{"formula": "bare W(110) versus amorphous Si3N4 with 4.3 NH2 and 4.3 NH per nm²", "case": "initial uptake of tetrakis(dimethylamido)hafnium after the inhibitor trimethoxy(phenyl)silane (100 Pa; a full layer wherever it stays), precursor at 10 Pa", "xc": "transition-state theory on r²SCAN+rVV10 (no better than guessing on published processes)", "remark": "this method missed its lab check on sticking probabilities; first steps on ideal surfaces, not a film's selectivity; one patch of a glass that a learned potential made; the slab has a lower form; this approach missed its lab check on selectivity; uptake on W(110) may be too high", "log10(R_W(110)/R_Si3N4) for uptake at 150 °C": -5.2, "log10(R_W(110)/R_Si3N4) for uptake at 250 °C": -4.6, "log10(R_W(110)/R_Si3N4) for uptake at 350 °C": -4.0}